Computed values

When C5H4 [P21/m] (scheme: MBD, parts: chains) is calculated with HSE06 without dispersion (on r2SCAN+rVV10's structures), the HSE06 chain binding energy without vdW correction is -45 meV/Å.
When AlHfVO6 [P21/c] is calculated with r²SCAN, the ΔEf is -3.1 eV/atom.
We ran r²SCAN on Ge2N [Cc, No. 9] and found that its mean atomic volume is 18 A^3/atom.
We ran r2SCAN+U+rVV10 on MnO4Zn2 [Imma, No. 74] and found that its net spin moment is 0.0 Bohr magnetons per atom.
When Pt17P22 [C2/c] (no spin) is calculated with r2SCAN+rVV10, the crystallographic density Dx is 10.87 g cm⁻³, the cohesive energy of the solid is 5.31 eV/atom and the density of states at the Fermi energy is 0.247 per eV per atom.
When La3Ta2Zr5 [Pm, No. 6] is calculated with r²SCAN, the ΔEf is 0.0 eV/atom.
When Co7K7O16 [P-4, No. 81] is calculated with r2SCAN+U, the net spin moment is 0.3 Bohr magnetons per atom.
When Fe6O19Ta4 [P-31m, No. 162] (transition: Néel) is calculated with HSE06 fit to orders, the Weiss temperature θ from exchange constants fitted to HSE06 spin-configuration energies is -1285 K.